Calculated properties

tetragonal intermetallic ZrAl<sub>3</sub> [I4/mmm], D023 structure, in tension along [110], other stresses relaxed / r²SCAN / d(Zr–Al) of the most stretched bond at tensile strain ε = 0% 2.830 angstrom / d(Zr–Al) of the most stretched bond at tensile strain ε = 1% 2.859 angstrom / d(Zr–Al) of the most stretched bond at tensile strain ε = 2.5% 2.901 angstrom / d(Zr–Al) of the most stretched bond at tensile strain ε = 5% 2.972 angstrom / d(Zr–Al) of the most stretched bond at tensile strain ε = 7.5% 3.043 angstrom / d(Zr–Al) of the most stretched bond at tensile strain ε = 10% 3.114 angstrom